gaseous As2H4, name: diarsane by ωB97X-D3(BJ) => As-H bond length 1.518 Å, As-As distance 2.422 Å